DFT results

GGA-PBEsol predicts that Au2CoGeS4 (Pmn21) (no spin) has a mean density of states in a window of roughly ±0.4 eV centred on EF of 0.634 states/eV per atom and an energy relative to the ferromagnetically initialized state of 59.86 meV per Co atom.